First-principles data

Formula, Space group, Functional, Remark, top zone-centre optical mode [cm^-1]
cubic Cr4Al13Si4, "F-43m, #216", r2SCAN, without LO-TO splitting, 509